DFT results

La-doped In₂O₃ (Ia-3, 4.8×10²⁰ cm⁻³, 1.56% of In sites substituted), periodic array of neutral dopants, site beside 6 O, at the undoped r2SCAN lattice, a competing form, moved to the site beside 6 O, site symmetry -3 by r2SCAN (remark: not checked against measurements) → ΔE relative to the preferred form with site symmetry 2 0.04 eV, average La nearest-neighbor distance 2.375 Å, distance of La from the ideal lattice position 0.00 Å